Calculated properties

Crystal  Symmetry  Case  Method  Remark  Energy of formation [eV]
Ta3ReSe8  Imm2  neutral Re-on-Ta antisite (site 2 of 2), 24-atom cell, from the pure elements  rev-vdW-DF2  doubtful: it includes the strain energy of another functional's geometry  0.9
Ba8IrO2  P-1, No. 2  v_{Ba} (q = 0) defect (4-fold site), pure-element reservoirs, 33-atom supercell  GGA-PBEsol  -  1.1
Ge2Si3  I-4m2  neutral Si interstitial, 30-atom cell, Ge-rich  r²SCAN  -  4.1
ordered In0.4Al0.6P0.2As0.8  R3m, No. 160  v_{Al} (q = 0) defect (next to 3 As and 1 P), pure-element reservoirs, 40-atom supercell  GGA-PBEsol  -  3.8
PtAl3  Cmcm, No. 63  v_{Al} (q = 0) defect (12-fold site), 32-atom simulation cell, Al-rich chemical potentials  LAK  doubtful: it includes the strain energy of another functional's geometry  1.4
BaSrPd2Ga2  P-3m1  neutral Ga vacancy, 24-atom cell, from the pure elements  vdW-DF-C09  doubtful: it includes the strain energy of another functional's geometry  1.4
LaCo2Zn5  Immm, No. 71  Zn_{i} (q = 0) defect, pure-element reservoirs, 32-atom supercell  r2SCAN+rVV10  doubtful: it includes the strain energy of another functional's geometry  0.9
Ba2AgCuTe2F2  P-4m2, No. 115  v_{Ag} (q = 0) defect, pure-element reservoirs, 32-atom supercell  r2SCAN+rVV10  doubtful: it includes the strain energy of another functional's geometry  0.3